At the GGA-PBEsol level, Fe1 Ta4 Ti1 (space group C2/m, no. 12) (remark: without LO-TO splitting) shows a highest optical phonon frequency at Γ of 260 cm⁻¹.

At the HSEsol level, Co4 Ir3 (space group R3m, no. 160) (+2% [1-100] uniaxial strain, lateral dimensions fixed) shows a calculated VBM–CBM gap of 0.00 eV.

According to PET-MAD-S 1.6 (machine-learned potential), Pb7 Se8 Sn1 (space group Fm-3m, no. 225) (under biaxial strain of +0.5% in the (001) plane) has a volume per atom of 29.6 A^3/atom.

At the HSE level, Ga$_2$Te$_5$ (digallium pentatelluride) (space group I4/m, no. 87) shows an electron effective mass of 0.20 m_e.

At the B3LYP level, delafossite YCuO$_2$ (space group R-3m, no. 166) shows a calculated VBM–CBM gap of 4.55 eV. When YCuO2 (phase not stated) is measured, the optical gap is 3.5 eV.

At the r²SCAN level, W2N (space group P-31m) (on the lattice of Cr2N) shows an incompressibility of 977 GPa.

At the GGA-PBEsol level, Cd1 K1 Se4 Sn1 Tl1 (space group I222, no. 23) shows a lowest Γ-point phonon frequency excluding acoustic modes (imaginary reported as negative) of 27.72 cm⁻¹, an average ε$_∞$ of 8.360 and an isotropically averaged refractive index n(λ → ∞) of 2.891.

According to HSE, InAl5P5Sb (space group Cm) has a calculated VBM–CBM gap of 1.46 eV.